Relaxed structures from a DFT study of the aqueous cleavage of the Si-Ge bond of SiH(GeH3)2-GeH3 (a cluster model of SiGe) by water (helped by H3PO4); 3 further explicit waters

They can include metastable forms and fragments. Learned potentials proposed many of the starting structures.

The reactants' complex (3 Ge, 21 H, 8 O, 1 P and 1 Si atoms, singlet), relaxed in B3LYP-D4 in a continuum of water:
34
pbc="F F F"
Ge 1.449 -1.388 2.493
Si 2.714 0.254 1.291
Ge 3.284 -0.444 -0.928
Ge 1.639 2.39 1.209
O -1.77 1.023 1.44
O -0.822 0.825 -2.222
P -0.89 -0.522 -1.592
O -2.341 -1.139 -1.623
O -0.391 -0.555 -0.1
O 0.01 -1.564 -2.326
O 0.633 -3.717 -1.04
O -2.414 2.52 -0.77
O -4.263 0.531 -1.097
H 0.042 -0.891 2.874
H 1.294 -2.693 1.682
H 2.185 -1.756 3.802
H 3.99 0.438 2.041
H 2.431 0.296 -1.975
H 3.087 -1.961 -1.119
H 4.768 -0.121 -1.217
H 0.755 2.63 2.454
H 0.749 2.519 -0.04
H 2.696 3.516 1.159
H -2.017 1.716 0.782
H -1.216 1.474 2.096
H 0.917 -3.456 -0.146
H -3.102 -0.499 -1.403
H -0.899 0.049 0.541
H 0.227 -2.42 -1.819
H -0.131 -4.299 -0.898
H -1.772 2.077 -1.377
H -2.395 3.466 -0.976
H -3.756 1.365 -0.945
H -4.692 0.334 -0.25

The products' complex (3 Ge, 21 H, 8 O, 1 P and 1 Si atoms, singlet), relaxed in B3LYP-D4 in a continuum of water:
34
pbc="F F F"
Ge 0.595 3.163 0.674
Si 0.303 1.708 -1.203
Ge 2.242 1.587 -2.592
Ge -3.689 0.434 -0.34
O -0.913 -0.435 1.754
O -0.509 -2.247 -1.574
P -0.572 -3.339 -0.435
O 0.883 -3.496 0.148
O -1.495 -2.783 0.715
O -1.089 -4.623 -0.947
O 2.205 -1.258 0.445
O 0.073 0.149 -0.613
O 1.496 -0.159 2.902
H -0.651 3.152 1.584
H 0.854 4.614 0.218
H 1.804 2.694 1.512
H -0.882 2.12 -2.002
H 2.039 0.573 -3.737
H 2.555 2.965 -3.209
H 3.458 1.137 -1.757
H -2.826 1.61 0.148
H -5.038 0.973 -0.85
H -3.938 -0.537 0.827
H -1.631 0.055 2.182
H -0.093 -0.316 2.308
H -0.281 -1.313 -1.286
H 3.057 -1.2 -0.015
H -1.249 -1.905 1.143
H 1.932 -0.532 2.103
H 1.424 -2.651 0.275
H 1.587 -0.668 -0.044
H -0.398 0.041 0.264
H -2.967 -0.3 -1.479
H 1.715 0.787 2.88

An intermediate (3 Ge, 21 H, 8 O, 1 P and 1 Si atoms, singlet), relaxed in B3LYP-D4 in a continuum of water:
34
pbc="F F F"
Ge 0.119 3.107 -2.24
Si -1.25 2.444 -0.39
Ge -3.082 1.067 -1.08
Ge -1.147 -2.562 -0.197
O -1.099 -0.135 2.482
O 0.784 -0.481 -1.627
P 2.188 -0.316 -0.973
O 2.886 -1.585 -0.618
O 3.073 0.44 -2.044
O 2.039 0.628 0.271
O 1.992 -2.869 1.401
O -0.249 1.647 0.697
O 1.559 -0.814 2.762
H 0.039 2.086 -3.391
H 1.596 3.226 -1.806
H -0.337 4.478 -2.78
H -1.795 3.658 0.282
H -4.141 1.953 -1.773
H -2.631 -0.014 -2.08
H -3.751 0.371 0.123
H -2.117 -2.12 0.996
H -2.179 -3.568 -0.862
H -0.395 -3.689 0.673
H -1.562 -0.856 2.005
H -1.682 0.122 3.214
H 0.121 -1.159 -1.156
H 2.379 -2.42 0.558
H 2.763 1.332 -2.286
H 1.116 -3.245 1.13
H 1.776 -2.051 2.042
H 1.126 1.08 0.4
H -0.645 1.038 1.38
H 1.917 -0.177 2.115
H 0.59 -0.619 2.77
